Q: What does GGA-PBE give for the (110) surface of silicon-I (H-capped slab of thickness 13.6 Å)?
A: The distance between the film's outermost nuclei other than H is 11.55 Å and the shortest distance between two atoms other than H is 2.353 Å.